Simulation summary

La₂Ni₄SnSb₃ in P4̄m2
functional: r2SCAN
mean energy for a set of vacant lattice sites: 0.84 eV

V₇Mo in R3̄m
functional: r2SCAN
mean energy for a set of vacant lattice sites: 2.75 eV

Mn₂RuGe in I4̄m2
functional: r2SCAN
mean energy for a set of vacant lattice sites: 1.24 eV

SrBi₂ in Cmcm
functional: r²SCAN+rVV10
mean energy for a set of vacant lattice sites: 0.74 eV

NbNiSi in Pnma
functional: r²SCAN+rVV10
mean energy for a set of vacant lattice sites: 2.19 eV

Er3NiCu2Al3 in P-62m
functional: r2SCAN
mean energy for a set of vacant lattice sites: 1.70 eV

Ba₂ZnSn₃ in Fmmm
functional: r2SCAN
mean energy for a set of vacant lattice sites: 0.85 eV

RaPtSi₃ in I4mm
functional: r2SCAN
mean energy for a set of vacant lattice sites: 1.11 eV

La3Ni3Sn in Cmcm
functional: r2SCAN
mean energy for a set of vacant lattice sites: 1.26 eV

SmNi₃Zn₉ in C2/m
functional: r2SCAN
mean energy for a set of vacant lattice sites: 1.19 eV

Ti₂CoSi₂ in C2/m
functional: r2SCAN
mean energy for a set of vacant lattice sites: 2.02 eV

LaMnAl₁₁ in C2/m
functional: r2SCAN
mean energy for a set of vacant lattice sites: 0.55 eV

NiCuBi₂ in P3̄m1
functional: r2SCAN
mean energy for a set of vacant lattice sites: 0.99 eV

Ti₂NbPd in Fm3̄m
functional: r2SCAN
mean energy for a set of vacant lattice sites: 1.28 eV

B2 FeCo
functional: r2SCAN
mean energy for a set of vacant lattice sites: 1.99 eV

ZrGe₃ in Cmcm
functional: r2SCAN
mean energy for a set of vacant lattice sites: 0.37 eV

D88 Zr₅Si₃
functional: r2SCAN
mean energy for a set of vacant lattice sites: 2.47 eV

orthorhombic RhSi
functional: r2SCAN
mean energy for a set of vacant lattice sites: 2.16 eV

SrMg₆In₆ in Immm
functional: r2SCAN
mean energy for a set of vacant lattice sites: 0.69 eV

Nb4WSi3 in I4/mcm
functional: r2SCAN
mean energy for a set of vacant lattice sites: 2.29 eV

TiTaTc2 in Fm-3m
functional: r2SCAN
mean energy for a set of vacant lattice sites: 3.12 eV

Zr₂PtSi₂ in C2/m
functional: r2SCAN
mean energy for a set of vacant lattice sites: 1.67 eV